First-principles data

Formula & System & Theory & Remark & Energy change of the reaction (products minus reactants) [eV] \\
\hline
unsaturated Si bond (backing atoms Ge, Ge, Si) in the vicinity of the boundary between HfO2/SiO2 and Si0.75Ge0.25(001) constrained to the Si in-plane lattice parameter & 0.6 Å into the Si0.75Ge0.25 from interface 4, the lower (001) face of Si0.75Ge0.25 against SiO2, total charge 0, reaction: Si• + H2 → Si-H + H & DFT-HSE06 & one path at one site in one model; the released atom ends up bonded, not free; an end point may not be fully relaxed; the path dips below its end; this method missed its lab check & 0.60 \\
Si DB with three O nearest neighbours near the Si(001)/SiO2 interface (model #2) & 2.6 Å into the amorphous SiO2 from interface 1, total charge 0, reaction: Si• + H2 → Si-H + H & RPBE & one path at one site in one model; the reactants have a lower arrangement; the products have a lower arrangement; the same calculation in HSE06 missed its lab check & 0.28 \\
threefold-coordinated Si atom (O_3≡Si•) near the interface of SiO2 on polar 4H-SiC faces & 4.6 Å into the amorphous SiO2 from interface 1, the Si face, (0001), of 4H-SiC against SiO2, total charge 0, reaction: Si• + HF → Si-F + H & HISS & one path at one site in one model; the released atom ends up bonded, not free; an end point may not be fully relaxed; the reactants have a lower arrangement; not checked against measurements & -3.47 \\
non-defect O atom near the interface of a-InGaZnO4 with an a-SiO2 overlayer (interface model 2) & 2.9 Å into the amorphous SiO2 from interface 1, total charge +1, reaction: O-H → H on another O, sought towards the channel's middle & DFT-HSE06 & one path at one site in one model; may include a change elsewhere in the stack; not checked against measurements & -2.21 \\